Computed values

rev-vdW-DF2 gives AlO32P8Sb7 (#8) a ΔHf of -2.03 eV per atom. r2SCAN+rVV10 predicts that Ba3Hf2O7 (I4/mmm) has a ΔHf of -3.59 eV per atom. r2SCAN+rVV10 gives MgN2Ti (#166) a ΔHf of -1.63 eV per atom. DFT-r2SCAN predicts that ordered Ga0.5Al0.5Sb (#115) has a ΔHf of -0.25 eV per atom. DFT-r2SCAN predicts that Nb36O96PbSr5 (#6) has a ΔHf of -2.94 eV per atom. DFT-r2SCAN predicts that TaSi15B8P8 (C2) has a ΔHf of -0.13 eV per atom. DFT-r2SCAN predicts that AuInO2 (R-3m) has a ΔHf of -1.17 eV per atom. r2SCAN+rVV10 gives Ga2Se5 (#5) a ΔHf of -0.47 eV per atom. r2SCAN+U+rVV10 predicts that Mo2O6Ta (#102) has a ΔHf of -2.49 eV per atom. r2SCAN+rVV10 predicts that Sr5Nb4O15 (P-3c1) has a ΔHf of -3.28 eV per atom. r2SCAN+rVV10 gives Mn2Se6Ti (#164) a ΔHf of -0.89 eV per atom. r2SCAN+rVV10 gives α-AgS2Sb (#15) a ΔHf of -0.26 eV per atom. As measured, AgS2Sb (phase not stated) has a formation enthalpy of -103 kJ/mol (298 K, EMF). HSE06+D3 gives GeHfS3 (#62) a ΔHf of -1.18 eV per atom. r2SCAN+rVV10 predicts that Ag2AsCuSe4 (#121) has a ΔHf of -0.08 eV per atom. r2SCAN+rVV10 predicts that OsP16Sb16Sn15Zn16 (#1) has a ΔHf of -0.12 eV per atom. r2SCAN+rVV10 predicts that 2H-S2V (#194) has a ΔHf of -1.05 eV per atom. r2SCAN+rVV10 gives O4SbTl3 (#173) a ΔHf of -1.06 eV per atom. r2SCAN+rVV10 gives OTi2Zr (#65) a ΔHf of -1.59 eV per atom. DFT-r2SCAN predicts that NbW7 (#229) has a ΔHf of -0.04 eV per atom. r2SCAN+rVV10 gives Bi2CoSc6 (#189) a ΔHf of -0.51 eV per atom. DFT-r2SCAN gives Y6Bi17FeO36 (P1) a ΔHf of -1.88 eV per atom. r2SCANh gives ordered Ca4Zr0.125Ti0.875N4 (#1) a ΔHf of -1.34 eV per atom. r2SCANh gives MgZn7Si8Sb4As12 (P1) a ΔHf of -0.23 eV per atom. DFT-r2SCAN predicts that SrCoAl4 (Cmcm) has a ΔHf of -0.23 eV per atom. r2SCAN+rVV10 gives As4S4 (#15) a ΔHf of -0.16 eV per atom. In the lab, it shows a formation enthalpy of -31 kJ/mol for AsS (β, 298.15 K). DFT-r2SCAN gives AlTb (#63) (no spin) a ΔHf of -0.44 eV per atom. r2SCAN+rVV10 predicts that ordered Hf0.25Ti0.75 (#194) has a ΔHf of 0.03 eV per atom. revTPSS predicts that ordered Hf0.5Zr0.5N (#166) has a ΔHf of -1.86 eV per atom. DFT-r2SCAN predicts that Li7O16W5 (#8) has a ΔHf of -2.28 eV per atom. DFT-r2SCAN gives Y2Ni12Sb7 (P-6) a ΔHf of -0.34 eV per atom. r2SCAN+rVV10 predicts that FeSi2 (Cmce) (no spin) has a ΔHf of -0.31 eV per atom. In experiments on FeSi2 (Cmce), the formation enthalpy is -81.6 kJ/mol (298 K). r2SCAN+rVV10 predicts that hübnerite (MnO4W) has a ΔHf of -2.35 eV per atom. Experimentally, it has a formation enthalpy of -2.254 eV/atom (monoclinic, 298 K).